First-principles data

| Compound | Symmetry | Functional | Remark | Mixing energy relative to Ba$_2$ZrTiO$_6$ and Sr$_2$ZrTiO$_6$ in the Fm-3m structure [meV per atom] |
|---|---|---|---|---|
| cubic ordered Ba$_{0.5}$Sr$_{0.5}$Zr$_{0.5}$Ti$_{0.5}$O$_3$ | F-43m, no. 216 | PW91 | doubtful: it includes the strain energy of another functional's geometry | 3.662 |